Calculated properties

Compound & Symmetry & Case & Theory & Remark & Result \\
\hline
brownmillerite-type Al$_2$Ca$_2$O$_5$ & - & zirconium replacing calcium, 1 in 8 & hybrid DFT (HSE06) & - & calculated widest band gap in the vicinity of the Fermi level 3.550 eV; calculated E$_{gap}$ (HOMO-LUMO) 1.210 eV; total spin magnetic moment of the cell 2 μ_B; max. atomic spin moment m$_s$ 0.724 μ_B \\
rhombohedral Y$_8$CTe$_3$S$_3$ & R$\bar{3}$m & selenium replacing sulfur, 1 in 6 & r2SCAN+SOC & - & N(E) within ~0.4 eV of E$_F$ 0.427 states/eV per atom \\
Sc6AlSn & P4/mmm & Cd substituting for Sn, 1 in 4 & hybrid DFT (HSE06) & doubtful: it includes the strain energy of another functional's geometry & ΔE$_{sub}$ 1.04 eV \\
Sn4Ge3Si9 & Pm & neutral Ge interstitial, 32-atom cell, from the pure elements & DFT (LDA) & doubtful: it includes the strain energy of another functional's geometry & ΔE$_f$ 2.55 eV \\
trigonal MoSeTe & P$\bar{3}$m1 & neutral tellurium vacancy (site 2 of 2), 36-atom cell, from the pure elements & rVV10 & - & ΔE$_f$ 2.09 eV \\
cubic antiperovskite Ca$_3$SiO & - & - & MACE-MPA-0+D3(BJ) (machine-learned potential) & - & bulk modulus K 66 GPa \\
Sc6As3PS2 & C2/m & neutral P-on-As antisite (site 1 of 2), 36-atom cell & rev-vdW-DF2 & - & N(E) within ~0.4 eV of E$_F$ 0.314 states/eV per atom \\
monoclinic PbCs$_2$SbH (010) & P2$_1$/m & 9.3 Å film & PBEsol+D3(BJ) & - & calculated lowest direct band-gap energy E$_{dir}$ 0.185 eV \\
monoclinic Ga$_3$InAs$_2$Sb$_2$ & Cm & - & hybrid DFT (HSE06) & - & calculated band-gap energy 0.28 eV \\
tetragonal Ru$_2$ScP$_2$ & I4/mmm & - & DFT (r2SCAN) & - & a-axis length 3.989 angstrom; c-axis lattice parameter 9.221 angstrom \\
Ba3MgO & Pm-3m & - & DFT (r2SCAN) & - & a-axis length 5.590 angstrom \\
trigonal BiRhBaO$_6$ & P312 & neutral rhodium self-interstitial, 27-atom cell & hybrid DFT (HSE06) & - & calculated E$_{gap}$ (HOMO-LUMO) 0.958 eV; total spin magnetic moment of the cell 3 μ_B; max. atomic spin moment m$_s$ 0.615 μ_B \\
triclinic CuBaP$_2$O$_7$ & P$\bar{1}$ & neutral oxygen vacancy (site 6 of 7), 44-atom cell, from the pure elements & DFT-PBEsol & - & ΔE$_f$ 4.11 eV \\
cubic SnTi$_3$ & Pm$\bar{3}$m & zinc replacing tin, 25% Zn & mTASK & - & N(E) within ~0.4 eV of E$_F$ 1.058 states/eV per atom \\
trigonal Bi$_2$SrS$_6$ & P$\bar{3}$1m & - & HSE12 & - & calculated band-gap energy 1.00 eV \\
monoclinic V$_2$KBr$_3$Cl$_3$ & Cm & - & SevenNet-0 (machine-learned potential) & - & volume 30.0 A^3/atom \\
orthorhombic Al$_9$NbTi$_2$ (001) & Immm & 5.7 Å film & DFT (r2SCAN) & - & WF 4.42 eV \\
orthorhombic RhSr$_2$BaO$_5$ (100) & Immm & 7.6 Å film & hybrid DFT (HSE06) & - & ionization potential (IP) 3.81 eV \\
orthorhombic Al$_5$Ru$_6$Nb & Immm & - & DFT (r2SCAN) & - & volume 13.7 A^3/atom \\
tetragonal Fe$_2$Sr$_2$BaO$_6$ (101) & I4/mmm & 3.8 Å film & DFT-PBEsol & not the ground state & ionization potential (IP) 3.89 eV \\
tetragonal NiPt$_4$Sr$_2$Ge$_3$ & P$\bar{4}$m2 & - & hybrid DFT (HSE06) & - & enthalpy of formation -0.75 eV/atom \\
monoclinic Zn$_8$BS$_9$ & Cm & close pair & hybrid DFT (HSE06) & - & calculated widest band gap in the vicinity of the Fermi level 2.853 eV; calculated E$_{gap}$ (HOMO-LUMO) 0.133 eV \\
BaSrSn4O6 & Amm2 & - & hybrid DFT (HSE06) & - & electron band mass 0.23 m_e \\
hexagonal Zr$_3$O & P6$_3$22 & chlorine replacing oxygen, 1 in 6 & DFT (r2SCAN) & - & ΔE$_{sub}$ 4.42 eV \\